Sr2HgAsSb (010) surface (Cmc21), 16.7 Å film
functional: HSEsol
calculated lowest direct bandgap: 0.689 eV

FeRhNi6 (P4/mmm)
functional: r2SCAN meta-GGA
mean density of states in a window of roughly ±0.4 eV centred on E_F: 0.981 states/eV per atom
spin polarisation near the Fermi level: -68.06 %
largest atomic spin magnetic moment: 3.140 Bohr magnetons

Ni6Zn2C (P4/mmm)
functional: SevenNet-0 (machine-learned potential)
volume per atom: 11.0 Å^3/atom

Ca3Mg2In3 (010) surface (Immm), 9.8 Å film
functional: DFT (PBEsol)
specific surface energy: 0.66 J/m^2

ZrTiMoCu (F-43m), neutral Ti-on-Mo antisite, 32-atom cell
functional: HSE12s
mean density of states in a window of roughly ±0.4 eV centred on E_F: 0.626 states/eV per atom

CoPS (Pmn21)
functional: SCAN+rVV10
remark: doubtful: it includes the strain energy of another functional's geometry
formation energy: -0.70 eV/atom

ScHfTaO6 (P42nm), neutral vacancy on the Hf sublattice, 36-atom cell, from the pure elements
functional: DFT (PBEsol)
energy of formation: 16.93 eV

Zn2SnSiO6 (C2), Bi on the Sn site, 1 in 4
functional: DFT (PBEsol)
net spin magnetic moment per cell: 0.998 Bohr magnetons
largest atomic spin magnetic moment: 0.178 Bohr magnetons

Ga3PAs2 (C222), neutral P vacancy, 24-atom cell, from the pure elements
functional: SevenNet-l3i5 (machine-learned potential)
energy of formation: 2.81 eV

Fe4Pt (I4/m), (110) surface, 13.8 Å film
functional: DFT (PBEsol)
net spin moment: 2.26 μB/atom

Na2AuCoO4 (010) surface (Amm2), 7.2 Å film
functional: PBEsol+U
remark: not the ground state; doubtful: it includes the strain energy of another functional's geometry
specific surface energy: -0.13 J/m^2

CrAl (Fd-3m), neutral vacancy on the Cr sublattice, 32-atom cell
functional: optB88-vdW
remark: doubtful: the moment doesn't fit the electron count, so bands are partly filled on this k-mesh
net spin magnetic moment per cell: 4.272 Bohr magnetons
largest atomic spin magnetic moment: 2.275 Bohr magnetons